LDA predicts that Mn2FeSn3 (Cmmm) has a density of electronic states g(E) within roughly 0.2 eV on either side of the Fermi level of 0.522 states/eV per atom, a degree of spin polarisation around E_F of -36.35 %, a VRH shear modulus G of 77.51 GPa, a modulus of elasticity (Hill average) of 196.2 GPa, a largest atomic spin magnetic moment of 2.104 μ_B and a spin-orbit-induced magnetic anisotropy energy (positive for an easy axis) of 0.029 meV per atom. HSE06 predicts that VAlCl₄I₂ (#12) (fixed VCrCl₄I₂ cell) has a computed electronic band gap of 2.24 eV. r2SCAN gives V₂CdSe₄ (#12) (fixed MgV₂Se₄ cell) a mean distance to the closest neighbouring atom of 2.516 angstrom and a Cd-site bond length averaged over the 6 nearest neighbours of 2.746 angstrom. LDA predicts that HgCdCu₄Cl₈ (#38) (fixed Cu₄CdHgBr₈ cell) has an electron effective mass of 0.30 m0. TM gives InPtCu₇ (#44) a density of electronic states g(E) within roughly 0.2 eV on either side of the Fermi level of 0.324 states/eV per atom. PBEsol gives TiZr2C2 (Immm) an average volume per atom of 14.0 Å³/atom. PBEsol+D3(BJ) predicts that CdSnO3 (R32) has a bulk modulus B of 155 GPa. When CdSnO3 (phase not stated) is measured, the bulk modulus is 185 GPa. r2SCAN+rVV10 gives PtSi₂O₄ (#14) (-3% [100] uniaxial strain) an average volume per atom of 10.4 Å³/atom. G0W0+BSE gives C12H14Cl2N2O8 (P-1) a lowest direct exciton binding energy of 1.171 eV and a refractive index at 589 nm including excitonic effects of 1.635. SCAN+rVV10 gives Ag₂SiTe₃ (#44) an average volume per atom of 29.5 Å³/atom. PBEsol predicts that Li2TlAsS4 (I-42m) (+1.5% biaxial strain in the (100) plane, other dimensions held) has a median ħω of optical transitions of 4.966 eV, an energy relative to the unstrained structure of 1.680 meV per atom and an average in-plane normal stress (+ tensile, − compressive) of 0.935 GPa. r2SCAN-L gives Ir₆Nb₄Ta₃ (#166) (remark: doubtful: it includes the strain energy of another functional's geometry) a ΔH_f of -0.53 eV atom⁻¹.